Computed values

When the C_O–C_O center in ordered Hf0.5Zr0.5O2 [Pc, monoclinic] (polar orthorhombic phase, Hf and Zr in alternate (001) planes, charge +1, spin 1/2, on the O site with 2 Hf and 2 Zr at a mean 2.19 Å and the O site with 2 Hf and 2 Zr at a mean 2.19 Å, about C1 symmetry, nucleus: Zr with 6 O at 1.97 to 2.43 Å and 2 C at 2.28 to 2.32 Å, 2.28 Å from the atom with the most spin) is calculated with r2SCAN on HSE06 geometries (remark: hardly checked against measurements for such a metal; this charge is never the stable one; the orbital term is left out, and may be large; the isotropic part lacks core polarization; in a test radical the isotropic part was over 25% off the all-electron value), the ⁹¹Zr dipolar hyperfine term T (A∥ = a_iso + 2T) is -6.13 MHz.
We ran r2SCAN on HSE06 geometries on the N_O–Ta_Zr center in monoclinic zirconium(IV) oxide [P2_1/c, monoclinic] (charge +1, spin 1/2, on the O site with 3 Zr at a mean 2.09 Å, about C1 symmetry, nucleus: Zr with 6 O at 2.06 to 2.25 Å and 1 N at 2.18 Å, 2.18 Å from the atom with the most spin) (remark: hardly checked against measurements for such a metal; this charge is never the stable one; the isotropic part lacks core polarization; in a test radical the isotropic part was over 25% off the all-electron value) and found that its ⁹¹Zr dipolar hyperfine term T (A∥ = a_iso + 2T) is -1.30 MHz.